Calculated properties

| Formula | Symmetry | System | Functional | Result | experiment |
|---|---|---|---|---|---|
| Zr4BN | Imma | (110) surface | DFT (PBEsol) | surface energy per unit area 1.81 J m-2 | - |
| Ir2O3 | R-3c | - | DFT (r2SCAN) | atomic volume 11.0 Å³/atom | - |
| cinnabar CdTe | - | - | HSE06+D3 | E_form -0.41 eV/atom | CdTe (zincblende, F-43m): formation enthalpy = -100 kJ/mol, or -0.518 eV/atom |
| Sr3NiCu3 | C2/m | - | DFT (r2SCAN) | density 4.84 g cm⁻³; cohesive energy (E_coh) 3.11 eV/atom; Fermi-level density of states 0.557 per eV per atom | - |